* KBaSb [F-43m]: r2SCAN ΔEf -0.98 eV per atom
* In₃GaTe₄I₄ [P1]: HSE06+D3(BJ) ΔEf -0.62 eV per atom